First-principles data

Ni2As2S3Se3 (R3, No. 146), lattice parameters set to Ni2P2S3Se3 values | rev-vdW-DF2 | density of states within about 0.2 eV of the Fermi level 0.664 states/eV per atom
WTiO4 (Imm2, No. 44) | DFT (PBEsol) | density of states within about 0.2 eV of the Fermi level 0.292 states/eV per atom | shear modulus (Hill average) 32.50 GPa | Young's modulus (Hill average) 86.79 GPa | Poisson's ratio (Hill average) 0.335 | longitudinal speed of sound in a polycrystal 5.071 km/s | transverse speed of sound in a polycrystal 2.524 km/s
CaGa2C2 (P2/m, No. 10) | DFT (PBE) | density of states within about 0.2 eV of the Fermi level 0.325 states/eV per atom
CsLaTi2Te6 (P-6m2, No. 187) | DFT (PBEsol) | density of states within about 0.2 eV of the Fermi level 0.527 states/eV per atom
CrTaNb2N4 (R-3m, No. 166) | DFT (PBEsol) (remark: doubtful) | density of states within about 0.2 eV of the Fermi level 0.467 states/eV per atom | largest spin moment on one atom 2.178 μB
hcp Mg | r2SCAN meta-GGA | density of states within about 0.2 eV of the Fermi level 0.386 states/eV per atom | melting point 1055 K; vs measured: melting point 651 °C (hcp)
NiTiSb (F-43m) | DFT-LDA | density of states within about 0.2 eV of the Fermi level 1.037 states/eV per atom | mean Fermi velocity 2.565 10⁵ m/s
half-Heusler MgCuSb (F-43m, No. 216), (001)-plane biaxial strain: -1.5% | AM05 | density of states within about 0.2 eV of the Fermi level 0.137 states/eV per atom | energy relative to the unstrained cell 3.466 meV/atom | mean in-plane stress, positive in tension -1.820 GPa
CoPt2NiAl4 (I4mm) | DFT (PBEsol) | density of states within about 0.2 eV of the Fermi level 0.425 states/eV per atom | spin polarisation near the Fermi level 9.72 % | largest spin moment on one atom 0.542 μB
Ti2MnFe (P4/mmm), +1.5% biaxial strain in the (001) plane | DFT (PBE) | density of states within about 0.2 eV of the Fermi level 0.627 states/eV per atom | mean Fermi velocity 3.875 10⁵ m/s | spin polarisation near the Fermi level -49.07 % | largest spin moment on one atom 0.780 μB | energy relative to the unstrained cell 6.957 meV/atom | mean in-plane stress, positive in tension 5.533 GPa
Ni3Cu3Sn2 (R3m, No. 160), P = 3 GPa | DFT (PBEsol) | density of states within about 0.2 eV of the Fermi level 0.439 states/eV per atom
In2B2PAs3 (Pmm2, No. 25) | DFT (PBEsol) (remark: doubtful) | density of states within about 0.2 eV of the Fermi level 0.059 states/eV per atom
Fe3Ni2 (P4/mmm, No. 123), (001)-plane biaxial strain: +2% | DFT (PBEsol) | density of states within about 0.2 eV of the Fermi level 0.702 states/eV per atom | spin polarisation near the Fermi level -31.70 % | largest spin moment on one atom 2.577 μB | mean in-plane stress, positive in tension 4.178 GPa; vs measured: unstrained Fe0.6Ni0.4 (alloy, Fm-3m): ordered moment 2.44 μB (polycrystal, for Fe, 298 K, disordered, neutron scattering)
PtNi3GeSi3 (Pm, No. 6) | r2SCAN meta-GGA | density of states within about 0.2 eV of the Fermi level 0.267 states/eV per atom
Mg7Ta (Fm-3m), +2% uniaxial strain along [001] | DFT (PBE) (remark: doubtful) | density of states within about 0.2 eV of the Fermi level 0.403 states/eV per atom
AgCo2Ni (P4mm, No. 99) | revTPSS | density of states within about 0.2 eV of the Fermi level 0.942 states/eV per atom | mean Fermi velocity 3.087 10⁵ m/s | spin polarisation near the Fermi level -65.49 % | largest spin moment on one atom 1.770 μB